Formula; System; Functional; Remark; Result
cyclo[CH2CH2CH2CH2CHCH] adsorbed on Ru(10-11); -; r²SCAN+rVV10//rev-vdW-DF2; the same calculation in rev-vdW-DF2 missed its lab check; "chemisorption or physisorption energy (negative if bound) -2.01 eV; formation energy w.r.t. CH4(g) + H2(g) 3.91 eV"
m-HfO2; silicon-fluorine pair (Si(Hf)–F(O)), q = +1, 3-coordinate O site, point group C1; HSE06 at r²SCAN's lattice; -; "mean Si–O distance (defect Si to 2 O neighbours) 1.724 Å; length of the shortest F–Hf bond at the defect center 2.115 Å"
dissociative ionization of gaseous AsH(OH) into As(OH) + H⁺ + 2 e⁻ by electron impact; -; CCSD(T)//ωB97X-D3(BJ); not checked against measurements; thermodynamic threshold (T = 0 K) 16.40 eV
CCC(a) → C2(a) + C(a) on PtSi(011) (Si termination, b < a < c); -; rev-vdW-DF2; "not checked against measurements; the surface itself rearranges"; Δ_rE for separately adsorbed species 1.85 eV